Calculated properties

HSE06 predicts that chlorine diffusing interstitially in Si$_2$N$_2$O (disilicon dinitride oxide) (orthorhombic, 1- charge state) (remark: this method missed its lab check) has a migration barrier along [0 0 1] of 0.58 eV. r2SCAN predicts that magnesium diffusing interstitially in GaAs (gallium arsenide) (2+ charge state) has a migration energy E$_m$ for 3D transport of 0.85 eV. RPA+ on r2SCAN's orbitals gives diffusion of aluminum-site lanthanum via aluminum vacancies in AlN (aluminum nitride) (3- charge state) (remark: this method missed its lab check) an E$_{mig}$ (within the (0 0 1) plane) of 3.22 eV. r2SCAN gives V migration by the interstitial mechanism in GaP [F-43m] (zinc-blende, charge +2, unpaired electrons: 3) a migration barrier for 3D percolation of 1.58 eV. r2SCAN on a learned potential's paths gives europium diffusion via vacancies in Eu$_2$SiS$_4$ (europium thiosilicate) [P2$_1$/m] (ion charge: 2, path: the easiest) a migration barrier of 1.13 eV. CCSD(T) embedded in RPA+ gives chlorine diffusing interstitially in C (carbon) (diamond-cubic, 1+ charge state) (remark: In earlier runs, with the minimum in another orientation, r2SCAN's value in the smaller cell differed from the larger cell's by 0.24 eV; not checked against measurements) a migration energy E$_m$ for 3D transport of 0.88 eV. r2SCAN gives zinc diffusing interstitially in SiO$_2$ (silica) [P3$_2$21] (α-quartz, neutral charge state) a migration barrier along [0 0 1] of 0.10 eV and an E$_m$ (3D, upper bound) of 0.79 eV. r2SCAN on a learned potential's paths gives Ba migration by the interstitial mechanism in BaTa(PO4)2 [C2/m] (charge: 2, path: the easiest) a migration barrier of 1.93 eV. r2SCAN gives gold diffusing interstitially in ZnS (zinc sulfide) [F$\bar{4}$3m] (zinc-blende, 1+ charge state) a migration barrier for 3D percolation of 0.73 eV. r2SCAN gives tungsten diffusing interstitially in YF$_3$ (yttrium fluoride) (orthorhombic, 2+ charge state, unpaired electrons: 2) (remark: this method missed its lab check) a migration barrier along [0 1 0] of 1.79 eV. CCSD(T) embedded in RPA+ gives sulfur diffusing interstitially in GeO$_2$ (germanium dioxide) (α-quartz, 2+ charge state) (remark: this method missed its lab check) a migration energy E$_m$ for 3D transport of 1.25 eV. HSE06 predicts that diffusion of oxygen-site carbon via oxygen vacancies in Al$_2$O$_3$ (alumina) (θ-phase, 2- charge state) (remark: At the highest saddle the closed shell isn't the lowest electronic state; this method missed its lab check) has a migration barrier along [0 1 0] of 4.11 eV. r2SCAN on a learned potential's paths predicts that Zn migration by the vacancy mechanism in CdZn7Se8 [F-43m] (charge: 2, path: the easiest) has a migration barrier of 1.22 eV. HSE06 predicts that vanadium diffusing interstitially in In$_2$O$_3$ (indium oxide) [Ia$\bar{3}$] (bixbyite, 5+ charge state) has a migration barrier for 3D percolation of 1.61 eV. RPA+ on r2SCAN's orbitals gives lanthanum diffusion via vacancies in La$_2$O$_3$ (lanthanum oxide) (hexagonal, 3- charge state) (remark: not checked against measurements) a migration barrier for the second-shortest hop (3.85 Å) of 1.70 eV. HSE06 gives carbon diffusing interstitially in SiGe [F$\bar{4}$3m] (ordered zinc-blende, neutral charge state) a migration barrier for 3D percolation of 0.89 eV. r2SCAN predicts that hydrogen diffusing interstitially in HfO$_2$ (hafnium oxide) [P2$_1$/c] (monoclinic, 1+ charge state) has an E$_{mig}$ within the (1 0 0) plane of 0.53 eV and an E$_m$ (3D, upper bound) of 1.46 eV. CCSD(T) embedded in RPA+ predicts that potassium diffusing interstitially in SiC (silicon carbide) (4H, 1+ charge state) (remark: r2SCAN's barrier changed by -0.42 eV from the smaller supercell to the larger, so it may not be converged in the cell's size; At the highest saddle the closed shell isn't the lowest electronic state; r2SCAN's value in the smaller cell, where this and the later corrections are taken, differs from the larger cell's by 0.43 eV; The region's orbitals weren't clearly set apart from the rest in both structures, so the two regions may not be alike; this method missed its lab check) has an E$_{mig}$ (within the (0 0 1) plane) of 2.01 eV. HSE06 on a learned potential's paths gives aluminum diffusing interstitially in luzonite Ga$_3$AlAs$_4$ (ion charge: 3, path: the easiest) a migration barrier of 0.99 eV. HSE06 gives platinum diffusing interstitially in ZnTe (zinc telluride) (neutral charge state) (remark: this method missed its lab check) a migration energy E$_m$ for 3D transport of 0.54 eV. RPA+ on r2SCAN's orbitals gives Sr migration by the vacancy mechanism in SrCl2 (fluorite-type, charge -2) (remark: not checked against measurements) a hopping barrier ΔE$_m$ for the shortest site-to-site jump (4.95 Å) of 1.68 eV. r2SCAN+rVV10 on a learned potential's paths gives tellurium diffusion via vacancies in SnTe (tin telluride) [Pnma] (ion charge: -2, path: the easiest) a migration barrier of 0.51 eV. HSE06 predicts that Ru migration by the interstitial mechanism in SrTiO3 (tetragonal, charge +1, unpaired electrons: 1) (remark: The search reached its limit of time before it had tried every likely hop, so a lower path is likelier than usual; The lowest form's or the saddle's largest moves, in the smaller cell and then in HSE06, add up to over 0.8 Å, so HSE06's value is less sure; this method missed its lab check) has a migration energy E$_m$ for 3D transport of 2.13 eV. r2SCAN predicts that molybdenum diffusing interstitially in Cu$_2$O (cuprous oxide) [Pn$\bar{3}$m] (cuprite, 2+ charge state) (remark: The search reached its limit of time before it had tried every likely hop, so a lower path is likelier than usual; The other spins' values for the smaller cell count from the closed shell's lowest compact form, which in r2SCAN lies 0.32 eV above this record's lowest form in that cell) has a migration barrier for 3D percolation of 1.33 eV. CCSD(T) embedded in RPA+ predicts that N migration by the interstitial mechanism in ZrO2 (monoclinic, charge +3) (remark: this method missed its lab check) has an E$_{mig}$ (within the (1 0 0) plane) of 1.76 eV. HSE06 gives manganese diffusing interstitially in Si$_3$N$_4$ (silicon nitride) (β-phase, 2+ charge state, unpaired electrons: 5) (remark: this method missed its lab check) a migration barrier along [0 0 1] of 0.00 eV. r2SCAN predicts that argon diffusing interstitially in InP (indium phosphide) (neutral charge state) has a migration energy E$_m$ for 3D transport of 1.03 eV. RPA+ on r2SCAN's orbitals predicts that silver diffusing interstitially in TiO$_2$ (titanium dioxide) (anatase, 2+ charge state, unpaired electrons: 1) (remark: this method missed its lab check) has a migration energy E$_m$ for 3D transport of 1.05 eV. HSE06 gives hydrogen diffusing interstitially in YOF (yttrium oxyfluoride) [R$\bar{3}$m] (rhombohedral, 1+ charge state) an E$_{mig}$ within the (0 0 1) plane of 0.38 eV. HSE06 on a learned potential's paths predicts that strontium diffusing interstitially in B1 strontium oxide (ion charge: 2, path: the easiest) has a migration barrier of 0.46 eV. HSE06 gives diffusion of oxygen-site carbon via oxygen vacancies in SnO (tin monoxide) [P4/nmm] (tetragonal, neutral charge state) an E$_{mig}$ within the (0 0 1) plane of 1.06 eV and a highest transition-state energy among solute hops of 1.05 eV. r2SCAN on a learned potential's paths predicts that germanium diffusing interstitially in Ba$_3$Ge$_5$ [Cmcm] (path: the easiest) has a migration barrier of 0.75 eV.